Simulation summary

- Mo3NaB8 (C2/m, monoclinic): r2SCAN highest magnetic moment on any atom 0.40 μB, μ0M 0.00 T, magnitude of the spin polarization at the Fermi level 0.00 %, min(E_non-FM) − EFM -9.1 meV per magnetic atom
- Pt4Ni7Te (I4/mmm, tetragonal): r2SCAN (remark: the magnetic order is undecided) highest magnetic moment on any atom 0.93 μB, μ0M 0.45 T, magnitude of the spin polarization at the Fermi level 56 %, min(E_non-FM) − EFM 0.0 meV per magnetic atom
- AgCu2O4 (C2/m): r2SCAN highest magnetic moment on any atom 0.42 μB, μ0M 0.00 T, magnitude of the spin polarization at the Fermi level 0.00 %, min(E_non-FM) − EFM -9 meV per magnetic atom
- HfGdO2N (Pnma, orthorhombic): r2SCAN highest magnetic moment on any atom 6.85 μB, μ0M 0.00 T, min(E_non-FM) − EFM -2 meV per magnetic atom
- CuN2O6 (Cmc21, orthorhombic): r2SCAN+U+rVV10 highest magnetic moment on any atom 0.71 μB, μ0M 0.00 T, min(E_non-FM) − EFM -13.4 meV per magnetic atom
- Ta8Al8Nd3Sr13O48 (F-43m, cubic): r2SCAN (remark: 4f moments left out) highest magnetic moment on any atom 0.15 μB, μ0M 0.03 T, magnitude of the spin polarization at the Fermi level 48 %
- Mo2Mn3NiN6 (R3m, rhombohedral): r2SCAN highest magnetic moment on any atom 3.84 μB, μ0M 0.00 T
- Zr2LaN4 (Fd-3m, cubic): r2SCAN (remark: the magnetic order is undecided) highest magnetic moment on any atom 0.12 μB, μ0M 0.05 T, magnitude of the spin polarization at the Fermi level 21 %, min(E_non-FM) − EFM 2 meV per magnetic atom
- V7CaO8 (C2/m, monoclinic): r2SCAN+U highest magnetic moment on any atom 2.22 μB, μ0M 0.00 T, min(E_non-FM) − EFM -265 meV per magnetic atom
- BiW4V (P4/nmm, tetragonal): r2SCAN (remark: the magnetic order is undecided) highest magnetic moment on any atom 1.38 μB, μ0M 0.15 T, magnitude of the spin polarization at the Fermi level 29 %, min(E_non-FM) − EFM 1 meV per magnetic atom
- LaFe3Pt2 (P6/mmm): r2SCAN highest magnetic moment on any atom 3.08 μB, μ0M 0.00 T, magnitude of the spin polarization at the Fermi level 0.00 %, min(E_non-FM) − EFM -30 meV per magnetic atom
- Pd3Ir5Mn4 (P4mm, tetragonal): r2SCAN highest magnetic moment on any atom 3.87 μB, μ0M 0.00 T, magnitude of the spin polarization at the Fermi level 0.00 %, min(E_non-FM) − EFM -262 meV per magnetic atom
- Ti15GaO32 (C2, monoclinic): r2SCAN (remark: the magnetic order is undecided) highest magnetic moment on any atom 0.15 μB, μ0M 0.02 T, magnitude of the spin polarization at the Fermi level 73 %
- Sn6Ni30CsTe12 (Cmmm, orthorhombic): r2SCAN+rVV10 (remark: the magnetic order is undecided) highest magnetic moment on any atom 0.17 μB, μ0M 0.04 T, magnitude of the spin polarization at the Fermi level 13 %, min(E_non-FM) − EFM 2 meV per magnetic atom
- Zr5Te6 (P63/mmc, hexagonal): r2SCAN+rVV10 (remark: the magnetic order is undecided) highest magnetic moment on any atom 0.32 μB, μ0M 0.06 T, magnitude of the spin polarization at the Fermi level 45 %, min(E_non-FM) − EFM 1 meV per magnetic atom
- D019 Co3Nb: r2SCAN highest magnetic moment on any atom 1.22 μB, μ0M 0.00 T, magnitude of the spin polarization at the Fermi level 0.00 %, min(E_non-FM) − EFM -6 meV per magnetic atom; vs expt.: Co3Nb (C15, Fd-3m): saturation moment per atom = 0.128 μB
- NiVB3 (Cmcm, orthorhombic): r2SCAN (remark: the magnetic order is undecided) highest magnetic moment on any atom 0.17 μB, μ0M 0.00 T, magnitude of the spin polarization at the Fermi level 0.00 %, min(E_non-FM) − EFM -1 meV per magnetic atom
- TiMn2O5 (Cmc21, orthorhombic): HSE06 highest magnetic moment on any atom 3.32 μB, μ0M 0.00 T, min(E_non-FM) − EFM -2 meV per magnetic atom
- W12IrAl7O48 (P1, triclinic): r2SCAN (remark: the magnetic order is undecided) highest magnetic moment on any atom 0.37 μB, μ0M 0.02 T, min(E_non-FM) − EFM 0.0 meV per magnetic atom
- Zr16CsSe18 (Pmm2, orthorhombic): r2SCAN highest magnetic moment on any atom 0.33 μB, μ0M 0.00 T, magnitude of the spin polarization at the Fermi level 0.00 %, min(E_non-FM) − EFM -14 meV per magnetic atom
- CoMn (P4mm, tetragonal): r2SCAN highest magnetic moment on any atom 3.51 μB, μ0M 0.24 T, magnitude of the spin polarization at the Fermi level 24 %, min(E_non-FM) − EFM -119 meV per magnetic atom
- Co2EuP2 (I4/mmm, tetragonal): r2SCAN (remark: the magnetic order is undecided) highest magnetic moment on any atom 6.73 μB, μ0M 1.23 T, magnitude of the spin polarization at the Fermi level 37 %, min(E_non-FM) − EFM 3 meV per magnetic atom
- TcAl6Si16SeO48 (P1, triclinic): r2SCAN+rVV10 (remark: the magnetic order is undecided) highest magnetic moment on any atom 1.66 μB, μ0M 0.04 T, min(E_non-FM) − EFM 0.0 meV per magnetic atom
- La4FeAl3O12 (R-3c): r2SCAN+U highest magnetic moment on any atom 3.98 μB, μ0M 0.00 T, min(E_non-FM) − EFM -1 meV per magnetic atom
- TcIn23Sc7MgS48 (R3, rhombohedral): r2SCAN (remark: the magnetic order is undecided) highest magnetic moment on any atom 1.97 μB
- Al4Pd2Ni13W (P4/m, tetragonal): r2SCAN (remark: the magnetic order is undecided) highest magnetic moment on any atom 0.24 μB, μ0M 0.07 T, magnitude of the spin polarization at the Fermi level 69 %, min(E_non-FM) − EFM 3 meV per magnetic atom
- Ca8Mn15BeP16 (P3m1): r2SCAN highest magnetic moment on any atom 3.91 μB, μ0M 0.00 T, min(E_non-FM) − EFM -400.2 meV per magnetic atom
- Fe2Si4O11 (P-1, triclinic): r2SCAN+U highest magnetic moment on any atom 3.66 μB, μ0M 0.00 T, min(E_non-FM) − EFM -206 meV per magnetic atom
- NaGe28MoTe6Se24 (P1, triclinic): r2SCAN (remark: the magnetic order is undecided) highest magnetic moment on any atom 2.09 μB, μ0M 0.02 T, min(E_non-FM) − EFM 0.0 meV per magnetic atom
- Ba3PdV4P8O32 (C2, monoclinic): r2SCAN+U (remark: the magnetic order is undecided) highest magnetic moment on any atom 1.25 μB, μ0M 0.04 T, min(E_non-FM) − EFM -11 meV per magnetic atom
- MoCaB4 (Pbam, orthorhombic): r2SCAN (remark: the magnetic order is undecided) highest magnetic moment on any atom 0.25 μB, μ0M 0.00 T, magnitude of the spin polarization at the Fermi level 0.00 %, min(E_non-FM) − EFM -4 meV per magnetic atom
- Pt9MnNa2Si5 (C2, monoclinic): r2SCAN highest magnetic moment on any atom 4.15 μB, μ0M 0.00 T, magnitude of the spin polarization at the Fermi level 0.00 %, min(E_non-FM) − EFM -16 meV per magnetic atom